DFT results

| Formula | Symmetry | Theory | Result |
|---|---|---|---|
| Rb2CaHgF6 | Fm-3m, No. 225 | r²SCAN | E above hull 8 meV/atom; cohesive energy per atom 3.87 eV atom⁻¹; ρ_calc 4.81 g cm⁻³; E_form (SOC) -2.933 eV atom⁻¹ |
| La2Ta3Ge4 | P2_1/c, No. 14 | r²SCAN | La-5d N(E_F) per eV per La atom 0.53; La-4f N(E_F) per eV per La atom 0.078; Ta-5d N(E_F) per eV per Ta atom 0.96; Ge-4s N(E_F) per eV per Ge atom 0.011; Ge-4p N(E_F) per eV per Ge atom 0.13 |
| Ra2PbTeO6 | Fm-3m, No. 225 | r²SCAN | minimum tellurium–oxygen bond distance d_min 1.94 angstrom; minimum lead–oxygen bond distance d_min 2.43 angstrom; minimum radium–oxygen bond distance d_min 3.10 angstrom |
| CsBeUN3 | P21/m | HSE | calculated band-gap energy 2.6 eV |
| Cs3LiCr2Cl9 | C2/m, No. 12 | r2SCAN+U+rVV10 | electron effective mass along an axis tilted 13 degrees from [10−1] 0.41 m_0; conduction-band effective mass along b 1.7 m_0; electron effective mass at 23° from the normal to the ab plane 1.8 m_0 |
| TlAgBaF6 | P312, No. 149 | r2SCAN shifted to the HSE06 gap | ordinary refractive index at 589 nm 1.56; n_c(589 nm) 1.53 |
| La2Pd3PtSb4 | P-4m2, No. 115 | r²SCAN | CIELAB lightness L* 76; CIE 1976 a* coordinate -2; b* 4; CIELAB chroma C* 4 |
| CuAlAsO | P4/nmm, No. 129 | r²SCAN | mean Bader effective charge Q_B of Cu 0.17 e; mean Bader effective charge Q_B of Al 2.30 e; mean Bader effective charge Q_B of As -0.69 e; mean Bader effective charge Q_B of O -1.78 e |